Simulation summary

NiCd7Si8As12P4 [P1] by B3LYP → net magnetization 0.00 Bohr magnetons per atom
In2BP3O12 [P6_3/m] by r2SCAN → formation energy -2.32 eV atom⁻¹
NbVO5 [Pmn2_1] by r2SCAN+rVV10 → theoretical band gap E_g 2.07 eV
Cs3Ga3C16 [P6/mmm] by r2SCAN+rVV10 → bulk modulus 80 GPa
PrClF2 [P21/m] by r2SCAN → formation energy -3.85 eV atom⁻¹
CaMn2AsN [Cmcm] by r2SCAN → atomic volume 15.9 Å^3/atom
LaNiPb3 [Cmmm], (110) surface, no spin by r2SCAN → surface formation energy 0.61 J m⁻²
CaSb2Te4(0001) [R-3m] by r2SCAN+rVV10 → ionization potential 5.32 eV
Mg2Nb2O7 [C2/m] by r2SCANh → net magnetization 0.00 Bohr magnetons per atom
Ba2BiO2(PO4) [Cmc2_1] by HSE06 → theoretical minimum direct band gap 4.14 eV
NiPd2Pt2(001) [I4/mmm] by r2SCAN → work function Φ 5.04 eV
Ni7Pd3Au2(001) [P-1] by r2SCAN → work function Φ 4.97 eV